First-principles data

crystal	symmetry	system	theory	ionisation energy [eV]
(1 0 0) La2Ti4O11 surface	C2/c	O termination above La, from the bulk band edges	HSE06	7.35
C7H8BNO2	P212121	(001) surface, ending in H over CH, H, H, CO, H, BO, C, HN and CH, from the bulk band edges	r²SCAN+rVV10	6.03
(0001) hexagonal Ge2Sb2Te5 surface	-	Te termination above Sb, from the bulk band edges	r²SCAN+rVV10	4.48
(1 1 1) SrIrO4 surface	C2/c	O termination above O and O, from the bulk band edges	r2SCAN	5.88